DFT results

Calculations on Cu2MnGeS4 (Pmn21) with LDA (remark: doubtful: the gap is so narrow that the bands may be inverted) yield a m_e* of 1.35 m_e.

With PBE+D3(BJ), we obtain for a two-dimensional (2D) nanosheet of monoclinic W3S5Te (Cm) (1 layer thick) (remark: doubtful) a m_e* of 0.73 m_e.

Calculations on monoclinic Ga2InSe3 (Cm) with r2SCAN+D3(BJ) yield a m_e* of 0.13 m_e.

Calculations on rhombohedral AlGaSc2O6 (R3) with PBEsol yield a m_e* of 0.70 m_e.

With revPBE, we obtain for Ba2N2C2S2ICl (Pm) (remark: doubtful) a m_e* of 1.53 m_e.

Calculations on a two-dimensional (2D) nanosheet of ordered GaSe0.625Te0.375 with r2SCAN yield a m_e* of 0.20 m_e.

With PBE, we obtain for orthorhombic Al5GaAsP5 (Pmm2) a m_e* of 0.32 m_e.

Calculations on rhombohedral InLu3Ga4O12 (R3) with PBEsol yield a m_e* of 0.29 m_e.

Calculations on rhombohedral scandium orthoaluminate (R3c) with PBE (remark: doubtful) yield a m_e* of 2.80 m_e.

With PBE+D3(BJ), we obtain for a two-dimensional (2D) nanosheet of monoclinic Sn3S2Se4 (Cm) (2 monolayers) (remark: doubtful) a m_e* of 0.33 m_e.

With r2SCAN, we obtain for rhombohedral Sn2CdCaO6 (R3) a m_e* of 0.28 m_e.

Calculations on hexagonal MoSSe (P6_3mc) with optB88-vdW yield a m_e* of 0.55 m_e.

Calculations on a two-dimensional (2D) nanosheet of β-vanadia (P2_1/m) (1 layer thick) with optB88-vdW yield a m_e* of 0.69 m_e.

Calculations on Ca4SbAsSe (P3m1) with PBE yield a m_e* of 0.83 m_e.

With rev-vdW-DF2, we obtain for a two-dimensional (2D) nanosheet of tetragonal PbMgO2 (P4mm) (4 monolayers) a m_e* of 0.38 m_e.

With TPSS, we obtain for chromatite (calcium chromate(VI)) a m_e* of 1.46 m_e.

Calculations on Al4SbAs2P (P-42m) with PBEsol+D3(BJ) yield a m_e* of 0.15 m_e.

Calculations on a two-dimensional (2D) nanosheet of hexagonal boron nitride (P-6m2) (3 monolayers) with non-SCC DFTB+LJ (tight binding) yield a m_e* of 0.54 m_e.

Calculations on tetragonal Zn6Te3S2Se (P-4m2) with PBE+D3 yield a m_e* of 0.12 m_e.

Calculations on monoclinic Zn5SSe2Te2 (Cm) with LDA yield a m_e* of 0.07 m_e.

Calculations on a sheet of Sn2Ge2SSe3 (Pm) (1 layer) with LDA yield a m_e* of 0.43 m_e.

With r2SCAN+D3(BJ)-ATM, we obtain for monoclinic AlGaYN3 (Cc) a m_e* of 0.62 m_e.

Calculations on MgCdHgTe3 (Imm2) with r2SCAN yield a m_e* of 0.10 m_e.

Calculations on Cs2PbGeCl6 (Fm-3m) with r2SCAN yield a m_e* of 0.22 m_e.

Calculations on a two-dimensional (2D) nanosheet of monoclinic HfSSe (C2/m) (1 layer thick) with LDA yield a m_e* of 0.29 m_e.

Calculations on Ge5STe4 (Cm) with LDA yield a m_e* of 0.23 m_e.

With GLLB-SC, we obtain for monoclinic W3S5Se (Cm) (remark: doubtful) a m_e* of 0.57 m_e.

Calculations on a two-dimensional (2D) nanosheet of monoclinic ordered W0.5Mo0.5Se2 (C2/m) (2 monolayers) with r2SCAN+D3(BJ) (remark: doubtful) yield a m_e* of 0.53 m_e.

Calculations on monoclinic Al4Ga2P3Sb3 (Pm) with PBE+D3(BJ) yield a m_e* of 0.17 m_e.

With PBEsol+D3, we obtain for trigonal AlIn2PAs2 (P3m1) a m_e* of 0.04 m_e.

Calculations on monoclinic GaAl3PAs2Sb (Cm) with rev-vdW-DF2 (remark: doubtful) yield a m_e* of 0.24 m_e.

Calculations on cubic Al4ZnMgO8 (F-43m) with r2SCAN yield a m_e* of 0.37 m_e.